compound  case  theory  result
the fifth transition state in the aqueous cleavage of the Si-N bond of SiF3-NHSiH3 (a cluster model of silicon nitride) by H3PO4  4 further explicit waters, etchant at 1 mol/L, associative path; at this point: Si-N breaks  ωB97M-V/SMD//B3LYP-D4  intrinsic atomic orbital partial charge on the central silicon atom 2.01 e; leaving N atom charge (IAO) -1.03 e
transition state no. 3 for the H3PO4-aided aqueous hydrolysis of the Si-Ge bond in the SiGe cluster model SiH(OH)2-GeH3  3 further explicit waters, etchant at 1 mol/L, associative path; at this point: H transfer  ωB97M-V/SMD//B3LYP-D4  intrinsic atomic orbital partial charge on the central silicon atom 1.69 e; leaving Ge atom charge (IAO) -0.16 e
the second intermediate in the aqueous cleavage of the Si-Si bond of Si(OH)3-SiH2PH2 (a cluster model of phosphorus-doped silicon) by HF2⁻  3 further explicit waters, etchant at 1 mol/L, associative path; at this point: with the bond broken and a new group on the center  ωB97M-V/SMD//B3LYP-D4  intrinsic atomic orbital partial charge on the central silicon atom 1.99 e; leaving Si atom charge (IAO) -0.19 e; Wiberg bond index of the newly formed Si–F bond 0.61
third transition state in the aqueous cleavage of the Si-Si bond of SiF3-SiH3 (a cluster model of silicon) by water (helped by NH3)  3 further explicit waters, etchant at 1 mol/L, associative path; at this point: 2 H transfers  ωB97M-V/SMD//B3LYP-D4  intrinsic atomic orbital partial charge on the central silicon atom 2.10 e; leaving Si atom charge (IAO) -0.10 e
the fourth transition state in the aqueous cleavage of the Si-Ge bond of SiF3-Ge(SiH3)3 (a cluster model of SiGe) by OH⁻  3 further explicit waters, etchant at 1 mol/L, associative path; at this point: H transfer  ωB97M-V/SMD//B3LYP-D4  intrinsic atomic orbital partial charge on the central silicon atom 2.02 e; leaving Ge atom charge (IAO) -0.60 e
the fourth transition state in the aqueous cleavage of the Si-Si bond of SiH2(NH2)-SiH3 (a cluster model of silicon-rich nitride) by HF2⁻  3 further explicit waters, etchant at 1 mol/L, associative path; at this point: H transfer  ωB97M-V/SMD//B3LYP-D4  intrinsic atomic orbital partial charge on the central silicon atom 1.43 e; leaving Si atom charge (IAO) 0.03 e
the third transition state in the aqueous cleavage of the Si-Si bond of SiH(SiH3)(OH)-SiH3 (a cluster model of silicon) by OH⁻ with N(CH3)4⁺  3 further explicit waters, etchant at 1 mol/L, its parts already together, associative path; at this point: H transfer  ωB97M-V/SMD//B3LYP-D4  intrinsic atomic orbital partial charge on the central silicon atom 1.21 e; leaving Si atom charge (IAO) -0.05 e
the third transition state in the aqueous cleavage of the Si-Ge bond of Si(GeH3)(SiH3)(OH)-GeH3 (a cluster model of SiGe) by OH⁻  3 further explicit waters, etchant at 1 mol/L, associative path; at this point: H transfer  ωB97M-V/SMD//B3LYP-D4  intrinsic atomic orbital partial charge on the central silicon atom 1.11 e; leaving Ge atom charge (IAO) -0.07 e
the fourth transition state in the aqueous cleavage of the Si-Ge bond of SiH2(GeH3)-GeH3 (a cluster model of SiGe) by F⁻  2 further explicit waters, etchant at 1 mol/L, associative path; at this point: H transfer  ωB97M-V/SMD//B3LYP-D4  intrinsic atomic orbital partial charge on the central silicon atom 0.94 e; leaving Ge atom charge (IAO) -0.14 e
2nd intermediate in Si-Ge cleavage with OH⁻(aq) as the etching species and the SiH2(GeH3)-GeH3 cluster standing in for SiGe  6 further explicit waters, etchant at 1 mol/L, associative path; at this point: with the bond broken and a new group on the center  ωB97M-V/SMD//B3LYP-D4  intrinsic atomic orbital partial charge on the central silicon atom 0.88 e; leaving Ge atom charge (IAO) -0.34 e; Wiberg bond index of the newly formed Si–O bond 0.74